{"formula": "amorphous phase of In-Ga-Zn-O with 1:1:4 cation stoichiometry", "case": "In atom (bonded to 5 O at 2.08 to 2.22 Å), no defects, quench #5", "xc": "LAK on r2SCAN geometries", "remark": "such values missed their lab check, which had only other elements; a learned potential made the glass", "¹¹⁵In quadrupolar coupling constant C_Q [MHz]": -204}
{"formula": "amorphous In-Ga-Zn oxide (In:Ga:Zn = 2:1:2)", "case": "In atom (bonded to 5 O; to 6 O without the defect; 2.66 Å from the defect) at an O vacancy (charge 0; the missing O was bonded to 2 In, 1 Ga and 1 Zn; nearest metals Zn at 1.5 Å, Ga at 1.6 Å, In at 2.7 Å, In at 2.7 Å and Zn at 3.2 Å)", "xc": "HSE06 on r2SCAN geometries", "remark": "such values missed their lab check, which had only other elements; a learned potential made the glass", "¹¹⁵In quadrupolar coupling constant C_Q [MHz]": -351}
{"formula": "amorphous phase of In-Ga-Zn-O with 3:1:1 cation stoichiometry", "case": "In atom (bonded to 5 O; 3.46 Å from the defect) at interstitial H (charge -1; as H on metal; nearest metals In at 1.8 Å, In at 2.3 Å, In at 2.7 Å, In at 3.0 Å and Ga at 3.2 Å)", "xc": "LAK on r2SCAN geometries", "remark": "such values missed their lab check, which had only other elements; a learned potential made the glass; usually not the lowest form at this charge", "¹¹⁵In quadrupolar coupling constant C_Q [MHz]": -332}
{"formula": "indium gallium oxide (amorphous, 1 In per 2 Ga)", "case": "In atom (bonded to 6 O; to 5 O without the defect; 2.58 Å from the defect) at interstitial H (charge +1; as a hydroxyl; nearest metals Ga at 2.4 Å, In at 2.6 Å, In at 2.7 Å, In at 3.0 Å and Ga at 3.1 Å)", "xc": "r2SCAN", "remark": "such values missed their lab check, which had only other elements; a learned potential made the glass", "¹¹⁵In quadrupolar coupling constant C_Q [MHz]": 178, "EFG asymmetry parameter η": 0.69}
{"formula": "indium zinc oxide (amorphous, 2 In per 1 Zn)", "case": "In atom (bonded to 6 O; to 5 O without the defect; 2.60 Å from the defect) at interstitial H (charge -1; as a hydroxyl; nearest metals Zn at 2.5 Å, In at 2.6 Å, In at 2.6 Å, Zn at 2.7 Å and In at 2.9 Å)", "xc": "r2SCAN", "remark": "such values missed their lab check, which had only other elements; a learned potential made the glass; it may ionize in a larger cell; metals trap two of the electrons, and in HSE06 such forms are almost never as stable as charge +1; includes a lasting rearrangement of the glass", "¹¹⁵In quadrupolar coupling constant C_Q [MHz]": -51, "EFG asymmetry parameter η": 0.64}
{"formula": "amorphous In-Zn oxide (In:Zn = 5:1)", "case": "In atom (neighbours O at 2.08, 2.13, 2.18 and 2.24 Å; H at 1.80 Å; nearest metal Zn at 3.10 Å; 1.8 Å from the defect) at two interstitial H from a split H2 (charge 0; as one H on metal and a hydroxyl; the metals nearest to either H are In at 1.8 Å, Zn at 2.3 Å, In at 2.6 Å, In at 2.8 Å and In at 3.2 Å)", "xc": "r2SCAN", "remark": "such values missed their lab check, which had only other elements; a learned potential made the glass", "¹¹⁵In quadrupolar coupling constant C_Q [MHz]": 236, "EFG asymmetry parameter η": 0.59}
{"formula": "amorphous phase of In-Ga-Zn-O with 2:3:1 cation stoichiometry", "case": "In atom (bonded to 5 O; to 6 O without the defect; 2.02 Å from the defect) at an O vacancy (charge +2; the missing O was bonded to 1 In, 2 Ga and 1 Zn; nearest metals In at 2.0 Å, Ga at 2.0 Å, Zn at 2.2 Å, Ga at 2.4 Å and Ga at 3.4 Å)", "xc": "LAK on r2SCAN geometries", "remark": "such values missed their lab check, which had only other elements; a learned potential made the glass; includes a lasting rearrangement of the glass; the sign means little, as η is near 1", "¹¹⁵In quadrupolar coupling constant C_Q [MHz]": 114}
{"formula": "amorphous phase of In-Ga-Zn-O with 2:1:3 cation stoichiometry", "case": "In atom (bonded to 6 O; 3.61 Å from the defect) at an O vacancy (charge +2; the missing O was bonded to 1 In, 1 Ga and 2 Zn; nearest metals Zn at 2.2 Å, Ga at 2.3 Å, Zn at 2.4 Å, In at 2.6 Å and Zn at 3.4 Å)", "xc": "HSE06 on r2SCAN geometries", "remark": "such values missed their lab check, which had only other elements; a learned potential made the glass", "¹¹⁵In quadrupolar coupling constant C_Q [MHz]": -260}
{"formula": "InGaZnO4 quenched into the amorphous state at 270 K ps⁻¹", "case": "In atom (bonded to 5 O; 3.32 Å from the defect) at an O vacancy with one H 4.0 Å away (charge -1; as H on metal; the missing O was bonded to 2 In and 1 Ga; the metals nearest to the vacant site are Zn at 1.7 Å, In at 2.0 Å, In at 2.5 Å, Zn at 3.0 Å and Ga at 3.5 Å)", "xc": "r2SCAN", "remark": "such values missed their lab check, which had only other elements; a learned potential made the glass; it may ionize in a larger cell; metals trap two of the electrons, and in HSE06 such forms are almost never as stable as charge +1", "¹¹⁵In quadrupolar coupling constant C_Q [MHz]": 222, "EFG asymmetry parameter η": 0.62}
{"formula": "indium gallium oxide (amorphous, 3 In per 1 Ga)", "case": "In atom (bonded to 6 O at 2.09 to 2.33 Å), no defects, quench #7", "xc": "r2SCAN with semicore states", "remark": "such values missed their lab check, which had only other elements; a learned potential made the glass; the sign means little, as η is near 1", "¹¹⁵In quadrupolar coupling constant C_Q [MHz]": 201}
{"formula": "indium gallium oxide (amorphous, 2 In per 1 Ga)", "case": "In atom (bonded to 6 O at 2.09 to 2.58 Å), no defects, quench #6", "xc": "LAK on r2SCAN geometries", "remark": "such values missed their lab check, which had only other elements; a learned potential made the glass", "¹¹⁵In quadrupolar coupling constant C_Q [MHz]": 247}
{"formula": "amorphous phase of In-Ga-Zn-O with 3:2:1 cation stoichiometry", "case": "In atom (bonded to 6 O; 2.97 Å from the defect) at interstitial H (charge -1; as a hydroxyl; nearest metals Zn at 2.4 Å, Ga at 2.4 Å, Ga at 2.5 Å, Ga at 2.7 Å and In at 2.9 Å)", "xc": "LAK on r2SCAN geometries", "remark": "such values missed their lab check, which had only other elements; a learned potential made the glass; metals trap two of the electrons, and in HSE06 such forms are almost never as stable as charge +1; includes a lasting rearrangement of the glass", "¹¹⁵In quadrupolar coupling constant C_Q [MHz]": 137}
{"formula": "amorphous In-Ga oxide (In:Ga = 1:1)", "case": "In atom (bonded to 4 O at 2.04 to 2.11 Å), defect-free, quenched sample 7", "xc": "LAK on r2SCAN geometries", "remark": "such values missed their lab check, which had only other elements; a learned potential made the glass", "¹¹⁵In quadrupolar coupling constant C_Q [MHz]": -319}
{"formula": "amorphous phase of In-Ga-Zn-O with 4:1:1 cation stoichiometry", "case": "In atom (bonded to 6 O; to 5 O without the defect; 1.99 Å from the defect) at an O vacancy (charge +2; the missing O was bonded to 2 In and 1 Ga; nearest metals In at 2.0 Å, Ga at 2.1 Å, In at 2.7 Å, Zn at 3.1 Å and Ga at 3.1 Å)", "xc": "LAK on r2SCAN geometries", "remark": "such values missed their lab check, which had only other elements; a learned potential made the glass", "¹¹⁵In quadrupolar coupling constant C_Q [MHz]": 144}
{"formula": "amorphous In-Zn oxide (In:Zn = 1:3)", "case": "In atom (bonded to 5 O; 3.64 Å from the defect) at an O vacancy holding two H (charge +2; as one H on metal and a hydroxyl; the missing O was bonded to 3 In and 1 Zn; nearest metals Zn at 1.7 Å, In at 2.0 Å, In at 2.6 Å, In at 3.0 Å and In at 3.6 Å)", "xc": "HSE06 on r2SCAN geometries", "remark": "such values missed their lab check, which had only other elements; a learned potential made the glass", "¹¹⁵In quadrupolar coupling constant C_Q [MHz]": 275}
{"formula": "indium zinc oxide (amorphous, 1 In per 2 Zn)", "case": "In atom (bonded to 5 O and 1 H; to 6 O without the defect; 2.02 Å from the defect) at interstitial H (charge -1; as H on metal; nearest metals Zn at 1.8 Å, In at 2.0 Å, In at 2.1 Å, Zn at 2.9 Å and Zn at 2.9 Å)", "xc": "r2SCAN", "remark": "such values missed their lab check, which had only other elements; a learned potential made the glass; usually not the lowest form at this charge; includes a lasting rearrangement of the glass", "¹¹⁵In quadrupolar coupling constant C_Q [MHz]": -182, "EFG asymmetry parameter η": 0.15}
{"formula": "amorphous In2O3", "case": "In atom (with a share of the trapped electrons; neighbours O at 2.15, 2.20, 2.20, 2.27 and 2.37 Å; nearest metal In at 2.82 Å; 2.1 Å from the defect) at an O vacancy with one H 2.6 Å away (charge -1; as H on metal; the missing O was bonded to 4 In; the metals nearest to the vacant site are In at 1.8 Å, In at 2.1 Å, In at 2.3 Å, In at 3.0 Å and In at 3.9 Å)", "xc": "r2SCAN", "remark": "such values missed their lab check, which had only other elements; a learned potential made the glass; it may ionize in a larger cell; metals trap two of the electrons, and in HSE06 such forms are almost never as stable as charge +1; the sign means little, as η is near 1", "¹¹⁵In quadrupolar coupling constant C_Q [MHz]": -77, "EFG asymmetry parameter η": 0.99}
{"formula": "indium gallium oxide (amorphous, 1 In per 5 Ga)", "case": "In atom (bonded to 6 O at 2.07 to 2.44 Å), no defects, quench #5", "xc": "r2SCAN with semicore states", "remark": "such values missed their lab check, which had only other elements; a learned potential made the glass", "¹¹⁵In quadrupolar coupling constant C_Q [MHz]": 364}
{"formula": "amorphous In-Ga-Zn oxide (In:Ga:Zn = 5:1:3)", "case": "In atom (bonded to 5 O; to 6 O without the defect; 2.93 Å from the defect) at interstitial H (charge -1; as H on metal; nearest metals In at 1.8 Å, In at 2.0 Å, Zn at 2.5 Å, Zn at 2.7 Å and In at 2.9 Å)", "xc": "r2SCAN", "remark": "such values missed their lab check, which had only other elements; a learned potential made the glass; usually not the lowest form at this charge", "¹¹⁵In quadrupolar coupling constant C_Q [MHz]": -265, "EFG asymmetry parameter η": 0.74}